First-principles data

Crystal  Space group  Method  Volume per atom [Å^3/atom]
Ru1 Si2  #225  PET-MAD-S 1.6 (machine-learned potential)  14.8